{"compound": "O dopant on the N sublattice at the (21-30)-plane 180° domain wall in wurtzite AlN", "system": "an IDB* with a kink every 2½ cells, whose step moves those kinks, charge +1, one defect per 123 Å² of wall", "method": "HSE06 on r2SCAN+rVV10 geometries", "remark": "not checked against measurements; uncorrected for its images' field, which can attract the wall", "defect–wall interaction energy, with attraction counted as positive [eV]": 0.146, "magnitude of the energy change of the defect from one domain to the other [eV]": 0.000}
{"compound": "wurtzite AlN, 180° DW, (10-10) wall plane, V_Al at the wall", "system": "the zigzag inversion boundary IDB*, charge -3, one defect per 185 Å² of wall", "method": "r2SCAN+rVV10", "remark": "not checked against measurements; uncorrected for its images' field, which can attract the wall", "defect–wall interaction energy, with attraction counted as positive [eV]": 0.714, "magnitude of the energy change of the defect from one domain to the other [eV]": 0.000}
{"compound": "Yb dopant on the Al sublattice at the (11-20)-plane 180° domain wall in wurtzite AlN", "system": "the armchair inversion boundary, charge 0, one defect per 107 Å² of wall", "method": "HSE06 on r2SCAN+rVV10 geometries", "remark": "not checked against measurements", "defect–wall interaction energy, with attraction counted as positive [eV]": 0.027, "magnitude of the energy change of the defect from one domain to the other [eV]": 0.000}
{"compound": "Sc in place of Hf paired with a vacancy of O at the 180° domain wall on (010) in polar orthorhombic (Pca21) Hf0.5Zr0.5O2", "system": "with the tetragonal pattern reversed and the polar layers in register, which is locally Pbca, cations ordered in planes that alternate along c, charge +1, defect at (0, 0, 0) and (0.25, -0.25, 0.25) of the non-polar parent's cell, 3-fold O site, one defect per 53 Å² of wall", "method": "r2SCAN on r2SCAN+rVV10 geometries", "remark": "not checked against measurements; uncorrected for its images' field, which can attract the wall", "defect–wall interaction energy, with attraction counted as positive [eV]": 0.006, "magnitude of the energy change of the defect from one domain to the other [eV]": 0.000}